DFT results

compound; case; method; remark; result
initially bare Si(111), with adatoms and rest atoms (2×2), after adsorbing 5.9 HF per nm²; 1.53 nm² cell; r2SCAN+rVV10; a rebuilt layer, which a real surface needn't reach; "avg. Bader partial charge prior to modification, surface Si binding 1 added H 0.03 e; mean QTAIM (Bader) atomic charge of surface Si in the modified surface, 1 added H attached 0.73 e; mean Si–Si back-bond length before modification, for back bonds that stay intact, surface Si bonded to 1 of the added H 2.383 angstrom; final mean length of surviving Si–Si back bonds at surface Si coordinated by 1 added H 2.347 angstrom"
mixed H/Br-terminated Ge(100)-(2×1), made from the one-H-per-dimer-atom surface by replacing 6.3 H per nm² with Br; 1.28 nm² cell; r2SCAN+rVV10; -; "avg. Bader partial charge prior to modification, surface Ge binding 1 added Br 0.31 e; mean QTAIM (Bader) atomic charge of surface Ge in the modified surface, 1 added Br attached 0.42 e; mean Ge–Ge back-bond length before modification, for back bonds that stay intact, surface Ge bonded to 1 of the added Br 2.463 angstrom; final mean length of surviving Ge–Ge back bonds at surface Ge coordinated by 1 added Br 2.471 angstrom"